Calculated properties

a neutral Cl atom interacting with a neutral Zr atom in vacuum (lowest electronic state found, positive if the Zr end is positive) was studied in scalar-relativistic r2SCAN, where its dipole moment (2 Å apart) equals 2.55 D.
gaseous CCl2BrI (name: bromodichloroiodomethane) was studied in ωB97M-V without VV10//ωB97X-D3(BJ), where its dipole moment equals 0.44 D.
gaseous SiMe3(NC4H8) (name: trimethyl(pyrrolidino)silane) was studied in ωB97M-V without VV10//ωB97X-D3(BJ), where its dipole moment equals 0.35 D.
gaseous Pt(OH)2 (name: dihydroxoplatinum) was studied in ωB97M-V without VV10//ωB97X-D3(BJ) (remark: a ground state's spin is unsure), where its dipole moment equals 0.00 D.
gaseous Cu(PH3) (name: (phosphine)copper) was studied in ωB97M-V without VV10//ωB97X-D3(BJ), where its dipole moment equals 4.00 D.
gaseous BCl2(O2CH) was studied in PBE0-D3(BJ), where its dipole moment equals 1.80 D, its HOMO energy equals -9.03 eV, its theoretical HOMO-LUMO gap equals 7.40 eV, its zero-point energy equals 80.9 kJ/mol, its standard entropy at 298 K equals 350 J/(mol K) and its harmonic wavenumber of the strongest infrared band equals 1272 cm-1.
gaseous ZnC11H23NO, the monomer of Zn2(C9H18NO)2(Et)2 (C9H18NO has SMILES CC1(C)CCCC(C)(C)N1[O-]) (from the crystal with space group C2/c, 2 formula units per primitive cell) was studied in rev-vdW-DF2, where its dipole moment equals 1.46 D.
Within ωB97X-D3(BJ), gaseous Ti(SiH3)I3 is found to have a dipole moment of 0.22 D.
Within ωB97M-V without VV10//ωB97X-D3(BJ), gaseous SiCl3(dmp) (name: trichloro(3-dimethylaminopropyl)silane) is found to have a dipole moment of 3.55 D.
gaseous Ti(N(CH3)2)3Cl was studied in ωB97X-D3(BJ), where its dipole moment equals 3.66 D.
Within scalar-relativistic r2SCAN, a neutral K atom interacting with a neutral As atom in vacuum (lowest electronic state found, positive if the As end is positive) is found to have a dipole moment (1.1 Å apart) of -4.76 D, a dipole moment (1.2 Å apart) of -4.99 D, a dipole moment (1.3 Å apart) of -5.21 D, a dipole moment (1.4 Å apart) of -5.42 D, a dipole moment (1.5 Å apart) of -5.61 D and a dipole moment (1.6 Å apart) of -5.78 D.
gaseous Co(C5H5)2 (from the crystal with space group P21/c, 2 formula units per primitive cell, hypothetical packing copied from the Fe analogue) was studied in rev-vdW-DF2, where its dipole moment equals 0.03 D, its lowest harmonic wavenumber equals 32 cm-1 and its mean Co-C bond length equals 2.093 Å.
Within PBE0-D3(BJ), gaseous Mo(C4H6)(CO)4 (C4H6: butadiene) is found to have a dipole moment of 3.67 D, a HOMO energy of -6.33 eV, a theoretical HOMO-LUMO gap of 4.28 eV, a zero-point energy of 320.4 kJ/mol, a standard entropy at 298 K of 487 J/(mol K) and a harmonic wavenumber of the strongest infrared band of 2049 cm-1.
a neutral Se atom interacting with a neutral Au atom in vacuum (lowest electronic state found, positive if the Au end is positive) was studied in scalar-relativistic r2SCAN, where its dipole moment (0.35 Å apart) equals -2.86 D, its dipole moment (0.4 Å apart) equals -2.51 D, its dipole moment (0.45 Å apart) equals -2.17 D, its dipole moment (0.5 Å apart) equals 0.38 D, its dipole moment (0.6 Å apart) equals 2.80 D and its dipole moment (0.7 Å apart) equals 2.93 D.
an isolated pair of neutral Ga and Te atoms (lowest electronic state found, positive if the Te end is positive) was studied in scalar-relativistic r2SCAN, where its dipole moment (0.8 Å apart) equals -0.05 D, its dipole moment (0.9 Å apart) equals 0.36 D, its dipole moment (1 Å apart) equals 0.85 D, its dipole moment (1.1 Å apart) equals 0.96 D, its dipole moment (1.2 Å apart) equals 0.84 D and its dipole moment (1.3 Å apart) equals 0.63 D.
gaseous Ru(CH3CH(CH3)O)Cp(CO)2 was studied in ωB97X-D3(BJ), where its dipole moment equals 3.90 D.
gaseous InC8F3H15NO, the monomer of In2(C6H9F3NO)2(Me)4 (C6H9F3NO has SMILES CC(C)(C)N=C([O-])C(F)(F)F) (from the crystal with space group P21/c, 2 formula units per primitive cell, hypothetical packing copied from the Al analogue, an ordered model of a disordered crystal) was studied in rev-vdW-DF2, where its dipole moment equals 3.91 D.
gaseous Ta(HCOO)Cl4 was studied in ωB97X-D3(BJ), where its dipole moment equals 1.87 D.
a neutral Be atom interacting with a neutral Co atom in vacuum (lowest electronic state found, positive if the Co end is positive) was studied in scalar-relativistic r2SCAN, where its dipole moment (0.8 Å apart) equals -2.45 D, its dipole moment (0.9 Å apart) equals -0.99 D, its dipole moment (1 Å apart) equals 0.24 D, its dipole moment (1.1 Å apart) equals 0.27 D, its dipole moment (1.2 Å apart) equals 0.67 D and its dipole moment (1.3 Å apart) equals 0.91 D.
gaseous Hf(C8H11)2Cl2 (C8H11 has SMILES Cc1c[c-](C)cc1C) (from the crystal with space group C2/c, 2 formula units per primitive cell, hypothetical packing copied from the Zr analogue) was studied in rev-vdW-DF2, where its dipole moment equals 4.30 D, its mean Hf-Cl bond length equals 2.408 Å and its mean Hf-C bond length equals 2.517 Å.
gaseous InF2Br (name: bromodifluoroindium) was studied in ωB97M-V without VV10//ωB97X-D3(BJ), where its dipole moment equals 1.82 D.
Within ωB97X-V, gaseous Ru(C2H5)(SiH3)(CO)2 is found to have a dipole moment of 3.49 D.
Within scalar-relativistic r2SCAN, an isolated pair of neutral Au and Hg atoms (lowest electronic state found, positive if the Hg end is positive) is found to have a dipole moment (0.45 Å apart) of -0.17 D, a dipole moment (0.5 Å apart) of 0.29 D, a dipole moment (0.6 Å apart) of 0.57 D, a dipole moment (0.7 Å apart) of 0.53 D, a dipole moment (0.8 Å apart) of 0.48 D and a dipole moment (0.9 Å apart) of 0.32 D.
Within PBE0-D3(BJ), gaseous AlMeCl2(py) (py: pyridine) is found to have a dipole moment of 8.37 D, a HOMO energy of -7.62 eV, a theoretical HOMO-LUMO gap of 5.20 eV, a zero-point energy of 343.2 kJ/mol, a standard entropy at 298 K of 450 J/(mol K) and a harmonic wavenumber of the strongest infrared band of 674 cm-1.